Simulation summary

Compound; Symmetry; Theory; Remark; top zone-centre optical mode [1/cm]
BaPt2Zn2; I4/mmm; DFT-r2SCAN; without LO-TO splitting; 169